Calculated properties

## amorphous SiBCN with 8 at.% H (Si₂₈B₂₄N₅₄C₈H₁₀ model), one Xe atom, at one cell's bottleneck, in a ring of 5 Si, 4 B, 1 C and 8 N atoms, centred 1.65 Å from the nearest atom of the undisturbed glass, closest contact Xe to H 2.00 Å
transition-state theory on r²SCAN+rVV10 results
remark: not checked against measurements; the glass is a bond-switching model; uncertain by an order of magnitude or more; a real film may be far more permeable
log10 P at 25 °C for that cell (dilute-gas permeability P in mol/(m·s·Pa)): -47.4
log10 P at 200 °C for that cell (dilute-gas permeability P in mol/(m·s·Pa)): -35.2
log10 P at 400 °C for that cell (dilute-gas permeability P in mol/(m·s·Pa)): -29.1

## a-Si₄O₅N₂, one H2O molecule, at one cell's bottleneck, in a ring of 7 Si, 3 N and 4 O atoms, centred 2.07 Å from the nearest atom of the undisturbed glass, closest contact H to O 1.73 Å
transition-state theory on r²SCAN+rVV10 results
remark: not checked against measurements; a learned potential made the glass; for the intact gas, which may also react with the glass; a lower path may be missing; uncertain by an order of magnitude or more; a real film may be far more permeable
log10 P at 200 °C for that cell (dilute-gas permeability P in mol/(m·s·Pa)): -26.9
log10 P at 400 °C for that cell (dilute-gas permeability P in mol/(m·s·Pa)): -23.7
log10 P at 900 °C for that cell (dilute-gas permeability P in mol/(m·s·Pa)): -20.2

## a-Ga₂O₃, one Kr atom, at one cell's bottleneck, in a ring of 6 Ga and 6 O atoms, centred 1.96 Å from the nearest atom of the undisturbed glass, closest contact Kr to O 2.52 Å
transition-state theory on r²SCAN+rVV10 results
remark: not checked against measurements; a learned potential made the glass; bonds of the glass change; the barrier is only a lower bound for its path; a lower path may be missing; uncertain by an order of magnitude or more; a real film may be far more permeable
log10 P at 25 °C for that cell (dilute-gas permeability P in mol/(m·s·Pa)): -94.2
log10 P at 200 °C for that cell (dilute-gas permeability P in mol/(m·s·Pa)): -64.8
log10 P at 400 °C for that cell (dilute-gas permeability P in mol/(m·s·Pa)): -49.8

## a-CaMgSi₂O₆, one H2O molecule
transition-state theory on rev-vdW-DF2 on r²SCAN+rVV10 geometries results
remark: not checked against measurements; a learned potential made the glass; for the intact gas, which may also react with the glass; uncertain by an order of magnitude or more; a real film may be far more permeable; in some cells the gas reacts beyond the saddle, or a lower path may be missing, or one of the path's saddles is unconfirmed, so the barrier may be too low
5-cell median of log₁₀ permeability at 200 °C in the dilute limit, with permeability in mol·m/(m²·s·Pa): -22.8
5-cell median of log₁₀ permeability at 400 °C in the dilute limit, with permeability in mol·m/(m²·s·Pa): -20.9
5-cell median of log₁₀ permeability at 900 °C in the dilute limit, with permeability in mol·m/(m²·s·Pa): -18.8

## amorphous Y2Si2O7, one H2 molecule
transition-state theory on r²SCAN on r²SCAN+rVV10 geometries results
remark: not checked against measurements; a learned potential made the glass; uncertain by an order of magnitude or more; a real film may be far more permeable; in some cells a lower path may be missing
5-cell median of log₁₀ permeability at 25 °C in the dilute limit, with permeability in mol·m/(m²·s·Pa): -41.4
5-cell median of log₁₀ permeability at 200 °C in the dilute limit, with permeability in mol·m/(m²·s·Pa): -31.0
5-cell median of log₁₀ permeability at 400 °C in the dilute limit, with permeability in mol·m/(m²·s·Pa): -25.8
5-cell median of log₁₀ permeability at 900 °C in the dilute limit, with permeability in mol·m/(m²·s·Pa): -20.4

## amorphous ZnSnO3, one Ne atom
transition-state theory on r²SCAN+rVV10 results
remark: not checked against measurements; a learned potential made the glass; uncertain by an order of magnitude or more; a real film may be far more permeable; in some cells the energy may include a settling of the glass, or the gas only turns or shifts at the saddle
3-cell median of log₁₀ permeability at 25 °C in the dilute limit, with permeability in mol·m/(m²·s·Pa): -49.8
3-cell median of log₁₀ permeability at 200 °C in the dilute limit, with permeability in mol·m/(m²·s·Pa): -36.5
3-cell median of log₁₀ permeability at 400 °C in the dilute limit, with permeability in mol·m/(m²·s·Pa): -29.8

## a-HfAl₂O₅, one Ne atom, at one cell's bottleneck, centred 1.75 Å from the nearest atom of the undisturbed glass, closest contact Ne to Al 2.02 Å
transition-state theory on r²SCAN+rVV10 results
remark: not checked against measurements; a learned potential made the glass; bonds of the glass change; what the saddle joins is unconfirmed; the barrier is only a lower bound for its path; uncertain by an order of magnitude or more; a real film may be far more permeable
log10 P at 25 °C for that cell (dilute-gas permeability P in mol/(m·s·Pa)): -71.3
log10 P at 200 °C for that cell (dilute-gas permeability P in mol/(m·s·Pa)): -50.2
log10 P at 400 °C for that cell (dilute-gas permeability P in mol/(m·s·Pa)): -39.5

## a-TiSi₂O₆, one H2O molecule, at one cell's bottleneck, in a ring of 5 Ti, 7 Si and 12 O atoms, centred 1.82 Å from the nearest atom of the undisturbed glass, closest contact H to O 2.02 Å
transition-state theory on r²SCAN+rVV10 results
remark: not checked against measurements; a learned potential made the glass; may hold only below about 10^-4 Pa; one of the path's saddles is unconfirmed, so the barrier may be too low; a lower path may be missing; uncertain by an order of magnitude or more; a real film may be far more permeable
log10 P at 25 °C for that cell (dilute-gas permeability P in mol/(m·s·Pa)): -13.9

## organosilicate glass (SiCOH) with two methyl groups to three Si (modelled as Si27C18O45H54), one H2O molecule, at one cell's bottleneck, in a ring of 12 Si and 12 O atoms, centred 2.22 Å from the nearest atom of the undisturbed glass, closest contact H to H 1.95 Å
transition-state theory on r²SCAN+rVV10 results
remark: not checked against measurements; the glass is a bond-switching model; may hold only below about 10^5 Pa; a lower path may be missing; uncertain by an order of magnitude or more; a real film may be far more permeable
log10 P at 25 °C for that cell (dilute-gas permeability P in mol/(m·s·Pa)): -16.8